Simulation summary

- CoMnNb in Imma: DFT (r2SCAN) shear elastic modulus 106 GPa, E 266 GPa
- PdTlRbI₄(112) surface in P4/mmm, against: TiO2: band alignment (HSE06, as a correction to r2SCAN+rVV10) (remark: about 1.2 eV more on a face of like energy) HSE06 conduction band minimum of the most stable surface referenced to the rutile TiO₂ CBM 0.32 eV
- NbTaZnO₆(010) surface in Cm: DFT (r2SCAN) (remark: on (010), next to O and Ta) H₂ dissociation barrier starting from the gas-phase molecule at the r2SCAN level 0.11 eV, r²SCAN barrier height ΔE‡ for dissociating adsorbed H₂ 0.31 eV, r2SCAN saddle-point energy for H₂ dissociation 0.11 eV
- Ru₆Tl₄O₁₉ in R3: DFT (r2SCAN) ρ_calc 7.37 g cm⁻³, formation energy with respect to competing phases 90 meV/atom, cohesive energy 4.40 eV per atom, DOS at the Fermi level 0.19 per eV per atom
- UAg₂O₄ in Cmce: DFT (r2SCAN) ρ_calc 8.33 g cm⁻³, formation energy with respect to competing phases -18 meV/atom, cohesive energy 5.15 eV per atom
- Al₈Ni₇Ba in R3m, spin-unpolarized: DFT (r2SCAN) ρ_calc 5.36 g cm⁻³, cohesive energy 4.52 eV per atom, DOS at the Fermi level 0.486 per eV per atom
- NbCF in P4/mmm: DFT (r2SCAN) incompressibility 213 GPa
- Fe₅MgO₉ in P1̄: hybrid DFT (HSE06) formation enthalpy -1.77 eV per atom
- Ti₃Y₂O₇S₂ in Cmc2₁: hybrid DFT (HSE06) average volume per atom 14.7 Å^3/atom
- VAl₃O₆ in R3: r2SCAN+U ρ_calc 4.24 g cm⁻³, formation energy with respect to competing phases 31 meV/atom
- AlLaLiPN₄ in I4̄: hybrid DFT (HSE06) calculated direct gap E_g^dir 4.72 eV, calculated band gap with SOC 4.24 eV, ρ_calc 4.64 g cm⁻³, formation energy with respect to competing phases 4 meV/atom
- ReAgCaO₅ in P4/nmm: DFT (r2SCAN) incompressibility 70 GPa